Simulation summary

## yttrium disilicate (Pnma, #62), 300 K
r²SCAN results
lattice thermal conductivity within one 100 nm grain (a): 3.2 W/(m K)
lattice thermal conductivity within one 100 nm grain (b): 4.3 W/(m K)
lattice thermal conductivity within one 100 nm grain (c): 3.9 W/(m K)

## Zr3TiS8 (R-3m), at 300 K
r2SCAN+rVV10 results
lattice thermal conductivity within one 100 nm grain (a): 4.3 W/(m K)
lattice thermal conductivity within one 100 nm grain (b): 4.3 W/(m K)
lattice thermal conductivity within one 100 nm grain (c): 0.94 W/(m K)

## β-lithium metatitanate, 300 K
r²SCAN results
lattice thermal conductivity within one 100 nm grain (a): 2.9 W/(m K)
lattice thermal conductivity within one 100 nm grain (b): 3.0 W/(m K)
lattice thermal conductivity within one 100 nm grain (c): 2.2 W/(m K)

## InSbSe (Pm, #6), 600 K
r2SCAN+rVV10 results
lattice thermal conductivity within one 100 nm grain (a): 0.67 W/(m K)
lattice thermal conductivity within one 100 nm grain (b): 2.3 W/(m K)
lattice thermal conductivity within one 100 nm grain (c): 0.35 W/(m K)

## AcBrClF (R3m), at 300 K
r2SCAN+rVV10 results
lattice thermal conductivity within one 100 nm grain (a): 2.4 W/(m K)
lattice thermal conductivity within one 100 nm grain (b): 2.4 W/(m K)
lattice thermal conductivity within one 100 nm grain (c): 0.46 W/(m K)

## YCuO3 (Pbcm, #57), 300 K
r²SCAN results
lattice thermal conductivity within one 100 nm grain (a): 4.5 W/(m K)
lattice thermal conductivity within one 100 nm grain (b): 4.9 W/(m K)
lattice thermal conductivity within one 100 nm grain (c): 8.6 W/(m K)

## ScGeTaO6 (P4_2nm, #102), 600 K
r²SCAN results
lattice thermal conductivity within one 100 nm grain (a): 4.3 W/(m K)
lattice thermal conductivity within one 100 nm grain (b): 4.3 W/(m K)
lattice thermal conductivity within one 100 nm grain (c): 3.4 W/(m K)

## Ca4GeSi (R-3m, #166), 300 K
r²SCAN results
lattice thermal conductivity within one 100 nm grain (a): 3.7 W/(m K)
lattice thermal conductivity within one 100 nm grain (b): 3.7 W/(m K)
lattice thermal conductivity within one 100 nm grain (c): 3.8 W/(m K)

## CaSnTeO6 (P312, #149), 300 K
r²SCAN results
lattice thermal conductivity within one 100 nm grain (a): 7.9 W/(m K)
lattice thermal conductivity within one 100 nm grain (b): 7.9 W/(m K)
lattice thermal conductivity within one 100 nm grain (c): 3.4 W/(m K)

## CdZnTeSe (R3m), at 300 K
r2SCAN+rVV10 results
lattice thermal conductivity within one 100 nm grain (a): 3.6 W/(m K)
lattice thermal conductivity within one 100 nm grain (b): 3.6 W/(m K)
lattice thermal conductivity within one 100 nm grain (c): 2.9 W/(m K)

## Sc6TeO12 (R-3, #148), 600 K
r²SCAN results
lattice thermal conductivity within one 100 nm grain (a): 3.1 W/(m K)
lattice thermal conductivity within one 100 nm grain (b): 3.1 W/(m K)
lattice thermal conductivity within one 100 nm grain (c): 3.7 W/(m K)

## VP2O7 (P2_1, #4), 300 K
r2SCAN+U results
lattice thermal conductivity within one 100 nm grain (a): 3.6 W/(m K)
lattice thermal conductivity within one 100 nm grain (b): 2.2 W/(m K)
lattice thermal conductivity within one 100 nm grain (c): 2.7 W/(m K)